Simulation summary

PBE+U run on CaSrTi2O6 (P4/mmm) finished: calculated band gap = 2.2 eV
HSE06@PBE run on WMo3Se8 (P-6m2), uniaxially strained by +1% along [1-100] finished: calculated band gap = 1.2 eV
HSE06@PBE run on HfSSe (P3m1), ordering with P3m1 symmetry, 50% of pairs unlike finished: calculated band gap = 1.4 eV
r²SCAN run on ScP2S4Cl (P4/mmm) finished: calculated band gap = 0.0 eV
rev-vdW-DF2 run on BaZrTe6 (Amm2), ε_biax = +0.75% in the (001) plane finished: calculated band gap = 0.0 eV
revTPSS run on Ti3GeO8 (P3m1), ε_biax = -1% in the (11-20) plane finished: calculated band gap = 3.7 eV
WC run on Li8PbO6 (octalithium plumbate) (R-3) finished: calculated band gap = 2.5 eV
vdW-DF2 run on Ti2CN (R-3m) finished: calculated band gap = 0.0 eV